DFT results

compound & space group & case & functional & remark & ²⁹Si isotropic hyperfine coupling constant [MHz] & axial spin-dipolar term b of the ²⁹Si A-tensor (A∥ = a$_{iso}$ + 2b) [MHz] \\
\hline
4H-silicon carbide & P6$_3$mc & substitutional chlorine impurity at the carbon site paired with a substitutional scandium impurity at the silicon site, 4H polytype, charge +1, spin 1/2, on the quasi-cubic site of C and the quasi-cubic site of Si, about Cs symmetry, nucleus: Si with 3 C at 1.83 to 1.84 Å, 1 Cl at 2.53 Å and 2 Si at 2.60 to 2.61 Å, with the most spin & DD-PBE0 on HSE06 geometries & the isotropic part lacks core polarization & -119 & -50.4 \\
diamond cubic silicon & - & gallium on a lattice site paired with an interstitial cobalt atom, charge 0, spin 1, about C3v symmetry, nucleus: Si with 4 Si at 2.36 to 2.39 Å and 1 Co at 2.75 Å, 2.75 Å from the atom with the most spin, mean of 3 alike & PBEsol on HSE06 geometries & the isotropic part lacks core polarization & -9.02 & -1.30 \\